{"compound": "tetragonal ThOTe", "space_group": "P4/nmm", "method": "r²SCAN", "crystallographic density D_x [g/cm3]": 8.52, "E_coh [eV atom⁻¹]": 6.58, "measured": "density 9.72 g/cm³ (PbFCl type, X-ray density, X-ray diffraction)"}
{"compound": "NiCuSb2", "space_group": "P-3m1", "method": "r²SCAN", "crystallographic density D_x [g/cm3]": 8.31, "signed distance to the hull of all other phases (positive above) [meV per atom]": 14, "E_coh [eV atom⁻¹]": 3.54, "density of states at the Fermi energy [per eV per atom]": 0.35}
{"compound": "monoclinic Rh4GeSb2P", "space_group": "Pm", "method": "r²SCAN", "crystallographic density D_x [g/cm3]": 9.40, "signed distance to the hull of all other phases (positive above) [meV per atom]": 85, "E_coh [eV atom⁻¹]": 4.82, "density of states at the Fermi energy [per eV per atom]": 0.37}
{"compound": "tetragonal Gd5Ru2P5", "space_group": "I4/mmm", "method": "r²SCAN", "crystallographic density D_x [g/cm3]": 7.35, "signed distance to the hull of all other phases (positive above) [meV per atom]": 57, "E_coh [eV atom⁻¹]": 5.57, "density of states at the Fermi energy [per eV per atom]": 0.35}
{"compound": "rhombohedral ordered SnBi2Te0.5Se0.5", "space_group": "R3m", "method": "rev-vdW-DF2", "crystallographic density D_x [g/cm3]": 7.99, "density of states at the Fermi energy [per eV per atom]": 0.05}
{"compound": "rhombohedral Li2Er8H8S9", "space_group": "R3m", "method": "r²SCAN", "crystallographic density D_x [g/cm3]": 6.99, "signed distance to the hull of all other phases (positive above) [meV per atom]": 16}
{"compound": "tetragonal KIr2B2", "space_group": "I4/mmm", "method": "r²SCAN", "crystallographic density D_x [g/cm3]": 8.12, "E_coh [eV atom⁻¹]": 5.83, "density of states at the Fermi energy [per eV per atom]": 0.24}
{"compound": "defect chalcopyrite CdAl2S4", "space_group": "I-4", "method": "r2SCAN+rVV10", "crystallographic density D_x [g/cm3]": 3.13, "signed distance to the hull of all other phases (positive above) [meV per atom]": -29, "E_coh [eV atom⁻¹]": 4.17, "measured": "density 3.06 g/cm³ (thiogallate)"}
{"compound": "tetragonal YZrTi2Si2", "space_group": "P4/nmm", "method": "r²SCAN", "crystallographic density D_x [g/cm3]": 4.80, "E_coh [eV atom⁻¹]": 5.52, "density of states at the Fermi energy [per eV per atom]": 0.56}
{"compound": "tetragonal NiIr2Zn", "space_group": "I-4m2", "method": "r²SCAN", "crystallographic density D_x [g/cm3]": 16.17, "signed distance to the hull of all other phases (positive above) [meV per atom]": 58, "E_coh [eV atom⁻¹]": 5.17, "density of states at the Fermi energy [per eV per atom]": 0.58}
{"compound": "tetragonal Hf2N2Te", "space_group": "I4/mmm", "method": "r2SCAN+rVV10", "crystallographic density D_x [g/cm3]": 10.04, "signed distance to the hull of all other phases (positive above) [meV per atom]": 92, "E_coh [eV atom⁻¹]": 6.69}
{"compound": "Na2HgCl4", "space_group": "Pbam", "method": "r2SCAN+rVV10", "crystallographic density D_x [g/cm3]": 3.93, "signed distance to the hull of all other phases (positive above) [meV per atom]": 16, "E_coh [eV atom⁻¹]": 2.75}
{"compound": "orthorhombic IrTe2", "space_group": "Pnma", "method": "r²SCAN", "crystallographic density D_x [g/cm3]": 10.10, "signed distance to the hull of all other phases (positive above) [meV per atom]": 19, "E_coh [eV atom⁻¹]": 4.21, "density of states at the Fermi energy [per eV per atom]": 0.27, "measured": "IrTe2 (P-3m1): density 10.3 g/cm³ (X-ray density)"}
{"compound": "orthorhombic Sb2TeS2", "space_group": "Pnma", "method": "r2SCAN+rVV10", "crystallographic density D_x [g/cm3]": 5.23, "signed distance to the hull of all other phases (positive above) [meV per atom]": 34, "E_coh [eV atom⁻¹]": 3.07}
{"compound": "face-centered cubic Pa", "method": "r²SCAN", "crystallographic density D_x [g/cm3]": 15.28, "signed distance to the hull of all other phases (positive above) [meV per atom]": 32, "E_coh [eV atom⁻¹]": 6.34, "density of states at the Fermi energy [per eV per atom]": 1.51, "measured": "Pa (I4/mmm): cohesive energy 563 kJ/mol (standard enthalpy of atomization); Pa (tetragonal, I4/mmm): density 15.4 g/cm³ (298 K)"}
{"compound": "orthorhombic Li4SiS4", "space_group": "Pnma", "method": "r2SCAN+rVV10", "crystallographic density D_x [g/cm3]": 1.90, "signed distance to the hull of all other phases (positive above) [meV per atom]": -32, "E_coh [eV atom⁻¹]": 3.96, "measured": "density 1.864 g/cm³ (orthorhombic, calculated from X-ray cell)"}
{"compound": "Y6WO12", "space_group": "R-3", "method": "r²SCAN", "crystallographic density D_x [g/cm3]": 5.89, "signed distance to the hull of all other phases (positive above) [meV per atom]": -17, "E_coh [eV atom⁻¹]": 7.14, "measured": "Y6WO12 (Fm-3m): density 6000 kg/m³"}
{"compound": "rhombohedral Mg3Ni7B2", "space_group": "R-3m", "method": "r²SCAN", "crystallographic density D_x [g/cm3]": 6.02, "signed distance to the hull of all other phases (positive above) [meV per atom]": -18, "E_coh [eV atom⁻¹]": 4.47, "density of states at the Fermi energy [per eV per atom]": 0.44}
{"compound": "tetragonal LaNi2Si2", "space_group": "P4/nmm", "method": "r2SCAN+rVV10", "crystallographic density D_x [g/cm3]": 6.51, "signed distance to the hull of all other phases (positive above) [meV per atom]": -14, "E_coh [eV atom⁻¹]": 5.52, "density of states at the Fermi energy [per eV per atom]": 0.64}
{"compound": "SrCa4O5", "space_group": "I4/m", "method": "r2SCAN+rVV10", "crystallographic density D_x [g/cm3]": 3.80, "signed distance to the hull of all other phases (positive above) [meV per atom]": 24, "E_coh [eV atom⁻¹]": 5.71}
{"compound": "rhombohedral SnF3", "space_group": "R-3", "method": "r2SCAN+rVV10", "crystallographic density D_x [g/cm3]": 4.62, "signed distance to the hull of all other phases (positive above) [meV per atom]": 37, "E_coh [eV atom⁻¹]": 4.14}
{"compound": "tetragonal BaReOsP2", "space_group": "P4/nmm", "method": "GGA-PBE", "crystallographic density D_x [g/cm3]": 9.34, "signed distance to the hull of all other phases (positive above) [meV per atom]": 38, "E_coh [eV atom⁻¹]": 5.63, "density of states at the Fermi energy [per eV per atom]": 0.58}
{"compound": "monoclinic ScNi3Ru3P4", "space_group": "Pm", "method": "GGA-PBEsol", "crystallographic density D_x [g/cm3]": 7.79, "density of states at the Fermi energy [per eV per atom]": 0.48}
{"compound": "orthorhombic LiAlGeO4", "space_group": "Imma", "method": "r²SCAN", "crystallographic density D_x [g/cm3]": 4.35, "signed distance to the hull of all other phases (positive above) [meV per atom]": 8, "E_coh [eV atom⁻¹]": 5.42}
{"compound": "Ti(HPO3)2", "space_group": "P-3m1", "method": "r2SCAN+rVV10", "crystallographic density D_x [g/cm3]": 2.77, "E_coh [eV atom⁻¹]": 5.25}
{"compound": "rhombohedral NaTa(BO3)2", "space_group": "R-3", "method": "r²SCAN", "crystallographic density D_x [g/cm3]": 4.90, "signed distance to the hull of all other phases (positive above) [meV per atom]": 16, "E_coh [eV atom⁻¹]": 6.55}
{"compound": "EuGe2-type SrGe2", "method": "GGA-PBE", "crystallographic density D_x [g/cm3]": 4.96, "signed distance to the hull of all other phases (positive above) [meV per atom]": -37, "E_coh [eV atom⁻¹]": 3.52, "density of states at the Fermi energy [per eV per atom]": 0.14}
{"compound": "rhombohedral La4CO4", "space_group": "R-3m", "method": "r²SCAN", "crystallographic density D_x [g/cm3]": 6.55, "signed distance to the hull of all other phases (positive above) [meV per atom]": 48, "E_coh [eV atom⁻¹]": 6.61}
{"compound": "rhombohedral LaTh3N5", "space_group": "R3m", "method": "r²SCAN", "crystallographic density D_x [g/cm3]": 9.40, "E_coh [eV atom⁻¹]": 6.77}
{"compound": "tetragonal Th2Ge2Te", "space_group": "I4/mmm", "method": "r2SCAN+rVV10", "crystallographic density D_x [g/cm3]": 9.22, "E_coh [eV atom⁻¹]": 5.58, "density of states at the Fermi energy [per eV per atom]": 0.687}
{"compound": "cubic CeRh3", "space_group": "Pm-3m", "method": "GGA-PBE", "crystallographic density D_x [g/cm3]": 11.14, "signed distance to the hull of all other phases (positive above) [meV per atom]": -66, "E_coh [eV atom⁻¹]": 6.00, "density of states at the Fermi energy [per eV per atom]": 0.84}
{"compound": "trigonal PbO2", "space_group": "P-3m1", "method": "r²SCAN", "crystallographic density D_x [g/cm3]": 8.73, "signed distance to the hull of all other phases (positive above) [meV per atom]": 148, "E_coh [eV atom⁻¹]": 3.65, "measured": "PbO2 (P42/mnm): density 9.4 g/cm³ (298 K); PbO2 (rutile, P42/mnm): cohesive energy 232.3 kcal/mol"}